Simulation summary

Crystal	Case	Method	Remark	⁷¹Ga quadrupolar coupling constant C_Q [MHz]
a-InGaZnO4 (cooling rate 270 K/ps)	Ga atom (bonded to 4 O at 1.80 to 1.88 Å), defect-free, quenched sample 2	LAK on r2SCAN geometries	such values missed their lab check; a learned potential made the glass	13.9